Simulation summary

Compound  Symmetry  Method  Remark  Result
Li3Ge  Fm-3m  hybrid DFT (HSE06)  -  density of states within about 0.2 eV of the Fermi level 0.288 states/eV per atom; mean Fermi velocity 8.772 10⁵ m/s
In2Sb2S3Te3  P2/m  DFT (LDA)  doubtful  density of states within about 0.2 eV of the Fermi level 0.263 states/eV per atom
MnFe2Co4Ni2  P3m1  DFT-PBEsol  doubtful  density of states within about 0.2 eV of the Fermi level 1.367 states/eV per atom; spin polarisation near the Fermi level -32.38 %; shear modulus (Hill average) 94.52 GPa; Young's modulus (Hill average) 246.7 GPa; elastic constant C11 375.1 GPa; elastic constant C12 162.0 GPa
CuAgF2  Pmma  DFT (LDA)  -  density of states within about 0.2 eV of the Fermi level 0.776 states/eV per atom